{"formula": "non-crystalline InGaZnO4 formed by cooling at 270 kelvin per picosecond", "case": "O atom (neighbours Zn at 1.90 Å (which has 5 O), Zn at 1.95 Å (4 O), Ga at 2.03 Å (6 O), In at 2.14 Å (6 O); 2.55 Å from the defect) at interstitial H (charge -1; as H on metal; nearest metals In at 1.8 Å, Zn at 2.0 Å, Zn at 2.5 Å, Ga at 3.2 Å and Zn at 3.2 Å)", "xc": "r²SCAN", "remark": "not checked against measurements; a learned potential made the glass; usually not the lowest form at this charge; includes a lasting rearrangement of the glass; without the cell's charged background, about 0.2 eV higher per unit of positive charge; with the core hole its sign may differ", "O 1s binding energy shift without final-state effects, relative to the O average in the defect-free film [eV]": -0.81, "initial-state oxygen 1s core-electron binding energy minus that of the same atom without the defect [eV]": -0.94}
{"formula": "Hf(OMe)4 adsorbed on amorphous SiO2 with 2.1 OSiMe3 and 2.1 OH per nm²", "case": "coverage 0.69 per nm², intact", "xc": "r²SCAN+rVV10", "remark": "one small patch, and a learned potential made the glass; the surface is metastable, as it has a lower form; at best metastable, as a reacted form is lower in r2SCAN+rVV10", "substrate deformation energy E_def,sub [eV]": 0.19, "deformation energy of the adsorbate [eV]": 0.54, "interaction energy of the deformed adsorbate and surface [eV]": -1.98, "nonlocal vdW term of the adsorption energy [eV]": -0.76}
{"formula": "the reaction BCl* → B* + Cl* on Ru(0001)", "xc": "optB88-vdW//rev-vdW-DF2", "remark": "not checked against measurements", "reaction energy with each species adsorbed separately [eV]": -0.28}